First-principles data

According to r2SCAN+U+rVV10, Cs4CoO4 (space group I-42m, tetragonal) has an average atomic basin volume of cesium from Bader analysis of 39.0 Å3, an average atomic basin volume of cobalt from Bader analysis of 9.7 Å3 and an average atomic basin volume of oxygen from Bader analysis of 20.2 Å3.
At the r²SCAN level, Y2NiRh2Si3 (space group Amm2, orthorhombic) shows an average atomic basin volume of yttrium from Bader analysis of 14.8 Å3, an average atomic basin volume of nickel from Bader analysis of 18.5 Å3, an average atomic basin volume of rhodium from Bader analysis of 18.9 Å3 and an average atomic basin volume of silicon from Bader analysis of 16.4 Å3.
At the r²SCAN level, Er6Zn23Ge (space group Fm-3m) shows an average atomic basin volume of erbium from Bader analysis of 16.2 Å3, an average atomic basin volume of zinc from Bader analysis of 16.4 Å3 and an average atomic basin volume of germanium from Bader analysis of 26.9 Å3.
At the r²SCAN level, Sr2AgAu4Zn3 (space group P-4m2, tetragonal) shows an average atomic basin volume of strontium from Bader analysis of 19.4 Å3, an average atomic basin volume of silver from Bader analysis of 21.3 Å3, an average atomic basin volume of gold from Bader analysis of 27.5 Å3 and an average atomic basin volume of zinc from Bader analysis of 15.8 Å3.
According to r²SCAN, CuAg12Au5 (space group C2/m) has an average atomic basin volume of copper from Bader analysis of 13.3 Å3, an average atomic basin volume of silver from Bader analysis of 16.3 Å3 and an average atomic basin volume of gold from Bader analysis of 19.5 Å3.
According to r2SCAN+rVV10, CdAs2 (space group I4122) has an average atomic basin volume of cadmium from Bader analysis of 22.6 Å3 and an average atomic basin volume of arsenic from Bader analysis of 26.0 Å3.
According to r²SCAN, Sc4Co (space group I41/amd) has an average atomic basin volume of scandium from Bader analysis of 18.6 Å3 and an average atomic basin volume of cobalt from Bader analysis of 33.3 Å3.
At the r²SCAN level, CdPdRh2O6 (space group Cmmm, orthorhombic) shows an average atomic basin volume of cadmium from Bader analysis of 13.9 Å3, an average atomic basin volume of palladium from Bader analysis of 15.2 Å3, an average atomic basin volume of rhodium from Bader analysis of 11.2 Å3 and an average atomic basin volume of oxygen from Bader analysis of 10.4 Å3.